Calculated properties

Crystal; Theory; Temperature coefficient of the band gap at 300 K [meV/K]; Zero-point renormalization of the band gap [meV]; Band-gap renormalisation ΔE_g at T = 300 K [meV]; ΔE_g (0 K → 300 K) [meV]; Mean ε_∞
anti-ReO3 copper(I) nitride; r2SCAN meta-GGA; 0.11; 27; 47; 20; 12.50